We ran DFT-r2SCAN on Mn4Co5Zn [P4/mmm] (remark: the magnetic order is undecided) and found that its magnetization M is 0.00 μB per atom.
When NP-LaPtSn is calculated with r²SCAN+rVV10, the magnetization M is 0.00 μB per atom.
When LiTi2Al3 [P4/mmm] is calculated with DFT-r2SCAN, the magnetization M is 0.00 μB per atom.
We ran HSEsol on Ag16Be8HfSi7Te32 [I-4] and found that its magnetization M is 0.00 μB per atom.
When Ba2Cu2HfS5 [C2/m] is calculated with r²SCAN+rVV10, the magnetization M is 0.00 μB per atom.
When RhPd5 [P4/mmm] is calculated with r²SCAN+rVV10, the magnetization M is 0.56 μB per atom.
When NaYSe2 [Pmmn] is calculated with DFT-r2SCAN, the magnetization M is 0.00 μB per atom.
When ThAl2 [P6_3/mmc] is calculated with r²SCAN+rVV10, the magnetization M is 0.00 μB per atom.
We ran DFT-r2SCAN on BiCu7O12 [Im-3] and found that its magnetization M is 0.00 μB per atom.
When Y16Rh15As [Fm-3m] is calculated with DFT-r2SCAN, the magnetization M is 0.00 μB per atom.
We ran DFT-r2SCAN on BaNiAs2 [Cmcm] and found that its magnetization M is 0.00 μB per atom.
We ran DFT-r2SCAN on Sr10MnRu4O20 [I4/m] (remark: the magnetic order is undecided) and found that its magnetization M is 0.37 μB per atom.